derived from the study of a defect (r2SCAN, against HSE06's band edges), and from the study of self-trapping (r2SCAN, with the carrier's self-interaction removed) predicts that interstitial H in Zr3SiO8 (I-42m, tetragonal) has a ΔE for replacing h⁺ with H⁺ of -1.18 eV.
derived from the study of a defect (r2SCAN, against HSE06's band edges), and from the study of self-trapping (r2SCAN, with the carrier's self-interaction removed) predicts that Bi2Si2O7 (C2/m, monoclinic) has a ΔE for replacing h⁺ with H⁺ of -1.28 eV.
derived from the study of a defect (r2SCAN, against HSE06's band edges), and from the study of self-trapping (r2SCAN, with the carrier's self-interaction removed) predicts that interstitial H in zirconium tantalum oxide (ZrTa2O7) (Cm, monoclinic) has a ΔE for replacing h⁺ with H⁺ of -1.19 eV.
derived from the study of a defect (r2SCAN, against HSE06's band edges), and from the study of self-trapping (r2SCAN, with the carrier's self-interaction removed) predicts that SrTi3O7 (P21/m) has a ΔE for replacing h⁺ with H⁺ of -1.60 eV.
derived from the study of a defect (r2SCAN, against HSE06's band edges), and from the study of self-trapping (r2SCAN, with the carrier's self-interaction removed) predicts that calcium scandium oxide (Ca2Sc2O5) (Pbam, orthorhombic) has a ΔE for replacing h⁺ with H⁺ of -1.29 eV.
derived from the study of a defect (r2SCAN, against HSE06's band edges), and from the study of self-trapping (r2SCAN, with the carrier's self-interaction removed) predicts that interstitial H in neodymium beryllium oxide (Nd2Be2O5) (C2/c, monoclinic) has a ΔE for replacing h⁺ with H⁺ of -1.26 eV.
derived from the study of a defect (r2SCAN, against HSE06's band edges), and from the study of self-trapping (r2SCAN, with the carrier's self-interaction removed) predicts that tetragonal LaVO4 has a ΔE for replacing h⁺ with H⁺ of -1.76 eV.
derived from the study of a defect (r2SCAN, against HSE06's band edges), and from the study of self-trapping (r2SCAN, with the carrier's self-interaction removed) predicts that strontium lanthanum gallium oxide (SrLaGaO4) (Cmcm, orthorhombic) has a ΔE for replacing h⁺ with H⁺ of -1.09 eV.
derived from the study of a defect (r2SCAN, against HSE06's band edges), and from the study of self-trapping (r2SCAN, with the carrier's self-interaction removed) predicts that LiGaZrSn2Ta2O13 (C222_1, orthorhombic) has a ΔE for replacing h⁺ with H⁺ of -1.87 eV.
derived from the study of a defect (r2SCAN, against HSE06's band edges), and from the study of self-trapping (r2SCAN, with the carrier's self-interaction removed) gives interstitial H in Sc2Mo3O12 (R-3c) a ΔE for replacing h⁺ with H⁺ of -1.69 eV.
derived from the study of a defect (r2SCAN, against HSE06's band edges), and from the study of self-trapping (r2SCAN, with the carrier's self-interaction removed) predicts that magnesium zirconium tin oxide (MgZr3Sn3O13) (P6_3, hexagonal) has a ΔE for replacing h⁺ with H⁺ of -1.92 eV.
derived from the study of a defect (r2SCAN, against HSE06's band edges), and from the study of self-trapping (r2SCAN, with the carrier's self-interaction removed) gives β-Li3TaO4 a ΔE for replacing h⁺ with H⁺ of -1.29 eV.